First-principles data

MEAM (force field) predicts that MnCo3 (Pm-3m) has a longitudinal speed of sound in a polycrystal of 5.778 km/s, a transverse speed of sound in a polycrystal of 2.916 km/s and an elastic Debye temperature of 435.4 K.